{"compound": "amorphous InGaZnO4", "system": "O atom (bonded to 3 Ga and 1 Zn; 3.26 Å from the defect) at an O vacancy (charge 0; the missing O was bonded to 2 In, 1 Ga and 1 Zn; nearest metals In at 2.0 Å, In at 2.1 Å, Ga at 2.4 Å, Zn at 2.4 Å and In at 3.2 Å)", "method": "DFT (r2SCAN)", "remark": "such values missed their lab check; a learned potential made the glass", "¹⁷O quadrupolar coupling constant C_Q [MHz]": 3.46, "quadrupole asymmetry parameter η": 0.75}